DFT results

AM05 predicts that neutral magnesium on the silver site (MgAg) in Ag4Mg2Ba (space group I4/mmm) (28-atom supercell, referenced to the pure elements) (remark: doubtful: it includes the strain energy of another functional's geometry) has a formation energy of 0.11 eV.
PET-OMat-S (machine-learned potential) predicts that a neutral palladium-site vacancy (VPd) (8-fold site) in ZnPd4Ti2Mg (space group R-3m) (32-atom supercell, referenced to the pure elements) has a formation energy of 1.72 eV.
DFT-HSE06 predicts that a neutral Sb vacancy in Zr2Sb (space group I4/mmm) (30-atom cell, Zr-rich) (remark: doubtful: it includes the strain energy of another functional's geometry) has a formation energy of 2.68 eV.
TM gives a neutral palladium-site vacancy (VPd) (site 3 of 4) in Au2Pd9Pt (space group P4/mmm) (24-atom supercell, referenced to the pure elements) (remark: doubtful: it includes the strain energy of another functional's geometry) a formation energy of 1.57 eV.
SevenNet-l3i5+D3(BJ) (machine-learned potential) gives neutral arsenic on the indium site (AsIn) (site 1 of 6) in In8P7As (space group Amm2) (32-atom supercell, referenced to the pure elements) a formation energy of 1.28 eV.
DFT-HSE06 predicts that neutral zirconium on the titanium site (ZrTi) (site 1 of 2) in Ti4ZrN2 (space group R-3m) (28-atom supercell, referenced to the pure elements) (remark: doubtful: it includes the strain energy of another functional's geometry) has a formation energy of 0.22 eV.
DFT-r2SCAN predicts that a neutral F vacancy (2-fold site) in FeBi2F8 (space group C2/m) (33-atom cell, from the pure elements) has a formation energy of 4.78 eV.
SevenNet-0 (machine-learned potential) gives neutral bismuth on the scandium site (BiSc) in BiIrSc2O8 (space group Cmmm) (24-atom supercell, referenced to the pure elements) (remark: not the ground state) a formation energy of 6.20 eV.
OFR2 predicts that neutral aluminum on the copper site (AlCu) in Al2CuLiSe4 (space group I-4) (64-atom supercell, referenced to the pure elements) (remark: doubtful: it includes the strain energy of another functional's geometry) has a formation energy of 2.07 eV.
DFT-r2SCAN gives a neutral O vacancy in stishovite (SiO2) (space group P42/mnm) (24-atom cell, O-rich) (remark: doubtful) a formation energy of 6.97 eV.
DFT-PBEsol predicts that a neutral rubidium-site vacancy (VRb) in Ag3Rb2CsAs2 (space group R-3m) (32-atom supercell, referenced to the pure elements) has a formation energy of 1.92 eV.
PET-OMat-S (machine-learned potential) gives a neutral niobium-site vacancy (VNb) (site 2 of 2) in Nb6O (space group C2/m) (28-site supercell, μ_Nb at the Nb-rich limit) a formation energy of 2.49 eV.
PET-OMat-S (machine-learned potential) gives a neutral aluminum-site vacancy (VAl) (site 1 of 4) in Al4In3P2As5 (space group Cm) (42-atom supercell, referenced to the pure elements) a formation energy of 4.02 eV.
BEEF-vdW predicts that neutral indium on the tellurium site (InTe) (site 1 of 3) in Ga2In3Te5 (space group C2/m) (30-atom supercell, referenced to the pure elements) (remark: doubtful: it includes the strain energy of another functional's geometry) has a formation energy of 0.57 eV.
DFT-HSE06 gives a neutral C vacancy in Ti8AlC4 (space group I4/m) (26-atom cell, from the pure elements) (remark: doubtful: it includes the strain energy of another functional's geometry) a formation energy of 3.00 eV.
DFT-PBEsol predicts that a neutral native iodine interstitial (I_i) in Cu2BeI4 (space group I-42m) (35-atom supercell, referenced to the pure elements) (remark: doubtful) has a formation energy of 1.99 eV.